At the HSE06@PBE level, Zn2SnHfO6 (R3) shows a theoretical band gap E$_g$ of 4.6 eV.
At the r²SCAN level, PbYZn (#194) ((11$\bar{2}$0) in-plane biaxial strain of -1.5%) shows a unit cell dimension a of 4.488 angstrom, a c of 16.04 angstrom, a theoretical density of 8.473 g/cm^3, a ⟨d$_{NN}$⟩ of 2.823 angstrom, a d$_{min}$(Zn–first shell) of 2.706 angstrom and a maximum first-shell bond length around zinc of 2.947 angstrom.
According to r²SCAN-L, Ga$_3$In$_5$SSe$_7$ (#156) (remark: doubtful: it includes the strain energy of another functional's geometry) has a formation energy per atom of -0.6 eV atom⁻¹.
According to HSE, Nb3TiSi2Sn2 (P3m1) has a formation energy per atom of -0.3 eV atom⁻¹.
According to r²SCAN+rVV10, CoOSc$_2$ (#166) (-1% [0001] uniaxial strain) has a N(E) within ~0.2 eV of E$_F$ of 0.676 states/eV per atom, a mean magnitude of the group velocity on the Fermi surface of 3.085 10⁵ m/s, a total energy per atom referenced to zero strain of 0.827 meV atom⁻¹ and a longitudinal stress in uniaxial tension (+) or compression (−) of -2.178 GPa.
According to HSE, AlBa$_3$GaSn$_2$ (#44) (remark: without LO-TO splitting) has a highest-frequency Γ mode without LO–TO splitting of 332 1/cm.
According to PBEsol+DMFT, CoMnSi$_2$Zr (#119) has a largest long-lived d-shell local moment in the paramagnetic state of 1.560 μB, a maximum short-time (τ = 0) d-shell moment of 2.320 μB and a mass enhancement m*/m of 3.014.
At the LAK level, LaNbO$_6$Sn$_2$ (#148) shows a CBM effective mass of 0.96 mₑ.